Calculated properties

The (100) surface plane of Al6Cu in C2/m, no. 12 (11.2-Å-thick slab) was studied in PBEsol, where its work function φ equals 4.21 eV.

A (110)-oriented slab of NiAl (nickel monoaluminide) (thickness ≈ 8 Å, Fe substituted for the outermost Al) was studied in PBEsol, where its work function φ equals 4.78 eV.

The (001) surface of NaSi2 in P4132 (8.0 Å film) was studied in PBE, where its work function φ equals 2.95 eV.

Within PBEsol, a (10-10)-oriented slab of Na3Bi (sodium bismuthide) (with a thickness of about 9 Å) is found to have a work function φ of 3.11 eV.